vdW-DF-cx run on SnPtS2Se2 in P-3m1, #164 finished: calculated band gap = 0.27 eV